Calculated properties

Al2GeSiO7 (Cm), (010) surface, 3.9 Å film / HSE06@PBE / calculated direct gap E<sub>g</sub>,dir 2.962 eV
WSnTe<sub>4</sub> (Imma, no. 74) / LDA / DOS within ~0.4 eV of E<sub>F</sub> 0.573 states/eV per atom
NbO<sub>2</sub> (I4<sub>1</sub>/a, no. 88), neutral hydrogen interstitial (H<sub>i</sub>), supercell size: 24 atoms, chemical potential limit: O-rich / PBE / formation enthalpy 0.98 eV
Cs<sub>2</sub>SiCl<sub>3</sub>F<sub>3</sub> (Fmm2, no. 42) / r2SCAN+rVV10 (remark: doubtful: it includes the strain energy of another functional's geometry) / formation enthalpy -2.64 eV atom⁻¹
LaCu<sub>2</sub>Si<sub>2</sub> (I4/mmm, no. 139) / PBE / volume 17.2 Å³ per atom
TiSiC2 (P3m1), In substituting for Si (site 3 of 3), 11.1% In / PBEsol / calculated largest eigenvalue gap in the neighborhood of the Fermi level 0.474 eV / calculated HOMO-LUMO gap 0.000 eV
alpha-V<sub>2</sub>O<sub>5</sub> (Pmmn, no. 59), nitrogen incorporated on the oxygen sublattice (N<sub>O</sub>) (1-fold site), doped with 5% nitrogen / LDA / M<sub>tot</sub> per cell 1 μ_B / largest atomic spin magnetic moment 0.744 μ_B
Al<sub>6</sub>S<sub>7</sub> (P2<sub>1</sub>/m, no. 11) / PBEsol / theoretical density 2.775 g/cm3 / average nearest-neighbor distance 2.390 Å / unit-cell parameter a 8.320 Å / b-axis length 3.552 Å / c lattice constant 15.92 Å / angle β between the conventional lattice vectors a and c 100.7 deg
SrSnS<sub>2</sub> (P2<sub>1</sub>/c, no. 14), (010) facet, slab thickness = 11.7 Å / r2SCAN / calculated band-gap energy 2.02 eV
GaInN2 (P3m1), neutral N interstitial, 36-atom cell / r2SCAN / calculated HOMO-LUMO gap 0.000 eV
vacancy-ordered double perovskite Cs<sub>2</sub>SnCl<sub>6</sub> / PBEsol / polycrystalline P-wave velocity 2.301 km s⁻¹ / isotropic aggregate V<sub>S</sub> 1.300 km s⁻¹ / θ<sub>D</sub> from elastic constants 137.2 K
MnBi (P6<sub>3</sub>/mmc, no. 194), (11-20) facet, slab thickness = 8.4 Å / MS2 / net magnetic moment μ 1.85 μB per atom